DFT results

We ran vdW-DF-C09 on the (0 1 0) ReCoP surface [No. 62] (5.7 Å film) and found that its calculated bandgap is 0.00 eV. We ran HSE06+D3(BJ) on the (10-10) ZnGeN2 surface [No. 166] (4.3 Å film) and found that its calculated bandgap is 0.00 eV. As measured, bulk ZnGeN2 (orthorhombic, Pna21) has a band gap of 3.3 eV (direct). We ran LDA on a thin (11-20)-oriented layer of Ga2AsSb (about 8 Å thick ({110} on the underlying cubic axes)) and found that its calculated bandgap is 0.72 eV. We ran r2SCAN+rVV10 on tetragonal BaO2 and found that its calculated bandgap is 2.60 eV.